Calculations on the (10-13) surface of HfBeB (P63/mmc) with r²SCAN yield a work function φ of 3.8 eV. With r²SCAN, we obtain for a (0001)-oriented IrRe surface (No. 187) a surface energy γ of 3.0 J/m^2. With r²SCAN, we obtain for Ru3Ta (No. 187) an average energy of a set of vacancies of 1.09 eV. Calculations on BiK3Te3 (No. 198) with r2SCAN+rVV10 yield a ΔE_f of -0.9 eV atom⁻¹. Calculations on Bi2La2Ca (No. 127) with r2SCAN+rVV10 yield an elongation of the equilibrium morphology of 1.15, a Wulff shape flatness of 1, a Wulff area fraction of the main facet family of 27 %, a Wulff-averaged surface energy of 0.88 J/m^2, a formation energy of a 5-nanometer particle of -0.849 eV atom⁻¹ and an ECS sphericity of 0.95. In the lab, Cu2CdGeS4 (Pmn21) shows a density of 4.595 g/cm³ (wurtz-stannite, 300 K, X-ray). Calculations on wurtzite-stannite copper cadmium germanium sulfide with r²SCAN yield a density ρ of 4.62 g/cc, an E_hull (compound itself excluded from the hull) of -4 meV per atom and a cohesive energy of the solid of 3.59 eV atom⁻¹. Calculations on a (100)-oriented Zr2Ca3O7 surface (No. 36) with the study of adsorption in HSE06+D4 (starting from r2SCAN's structures) yield a fluorine adsorption energy E_ads at the HSE06-D4 level of 0.609 eV. Measurements on Mg (P63/mmc) find a mean surface energy of 0.79 J/m². With r2SCAN+rVV10, we obtain for a (20-21)-oriented hcp magnesium surface (No. 194) a surface energy γ of 0.8 J/m^2. Calculations on ordered Ba0.875Sr0.125NiF4 (No. 1) with r2SCAN+U yield a cell volume per atom of 14 Å3/atom. With the study of doping limits (r2SCAN+rVV10, against HSE06's band edges), we obtain for BeCd4Se5 (No. 82) an E_C − E_F at the n-type doping limit of -0.49 eV and a p-type pinning energy relative to the VBM of -0.29 eV. With HSE06, we obtain for cobalt(II) perchlorate (No. 148) a calculated band gap E_g of 4.9 eV. With r²SCAN, we obtain for a (120)-oriented platinum(II) sulfide surface (No. 84) a surface energy γ of 1.1 J/m^2. With r2SCAN+rVV10, we obtain for the (0001) surface of MgHfBr6 (P-31c) a surface energy γ of 0.1 J/m^2. Calculations on chalcopyrite magnesium germanium arsenide (put: acceptor, on: cation, density: 19, kelvin: 700, level: r2scan) with py-sc-fermi, on r2SCAN's energies and band edges yield a log₁₀ of the hole density p (cm⁻³) at 700 K of 16.8 and an electron chemical potential at 700 K measured from the top of the valence band of 0.35 eV. With HSE06+D3, we obtain for Ga4Bi2S9 (No. 11) a ΔE_f of -0.6 eV atom⁻¹. As measured, SrGa2O4 (phase not stated) has an optical gap of 4.7 eV (optical absorption). With HSE06, we obtain for SrGa2O4 (Ama2) a calculated direct band gap of 4.53 eV, a calculated band gap in the presence of spin-orbit coupling of 4.53 eV, a density ρ of 4.67 g/cc and an E_hull (compound itself excluded from the hull) of 25 meV per atom.